Simulation summary

| compound | space group | system | method | result |
|---|---|---|---|---|
| rhombohedral Au$_3$K$_3$P$_2$ | #166 | - | GAM | hole effective mass m$_h$* harmonically averaged over directions 0.733 m_e |
| orthorhombic LaSbS$_2$F$_2$ | #31 | - | HSE06+D3(BJ) | wavenumber of the lowest-lying optical phonon at the Brillouin zone centre (negative if imaginary) -73.41 cm^-1 |
| tetragonal AlPt$_2$Zr$_2$Sb | #122 | keeping the Zr$_2$Ni$_2$AlSb lattice | PET-OMat-S (machine-learned potential) | wavenumber of the lowest-lying optical phonon at the Brillouin zone centre (negative if imaginary) 114.7 cm^-1 |
| orthorhombic ordered Zn$_{0.4}$Cd$_{0.6}$S$_{0.2}$Se$_{0.8}$ | #44 | +1.5% biaxial strain parallel to (001) | PET-OMAD-S+D3(BJ) (machine-learned potential) | wavenumber of the lowest-lying optical phonon at the Brillouin zone centre (negative if imaginary) 36.26 cm^-1 |